Simulation summary

Formula, Space group, Theory, Energy of formation [eV per atom]
CuAg2Au2Zn, Pmc21, r²SCAN, -0.1
Au8Pt, No. 139, r²SCAN, 0.0
F5O2Zn2, No. 65, r²SCAN, -1.7
Al5AuSc6, No. 65, r²SCAN, -0.5